formula & symmetry & functional & result \\
\hline
orthorhombic Ba$_{2}$Au$_{5}$Ga$_{3}$ & Ibam & DFT-r2SCAN & ω$_{p}$ 3.33 eV; Fermi velocity v$_{F}$ (rms) 4.44 ×10⁵ m/s; resistivity–mean free path product (ρλ) 22.4 ×10⁻¹⁶ Ω m²; smallest principal plasma frequency 2.90 eV; maximum plasma energy ħω_p 3.65 eV; ρλ product along the best axis 17.7 ×10⁻¹⁶ Ω m² \\
Cs2CaHgCl6 & Fm-3m & r²SCAN+rVV10 & volume per atom 30.2 Å³ per atom \\